First-principles data

Ca2Mn3O8 in C2/m, gap: HSE06, wavelength: 331, period: 100, width: 30, height: 150
functional: Meep, on r²SCAN+U with the gap of HSE06
wire-grid extinction ratio at 331 nm: 1.6 dB
wire-grid transmittance at 331 nm: 94 %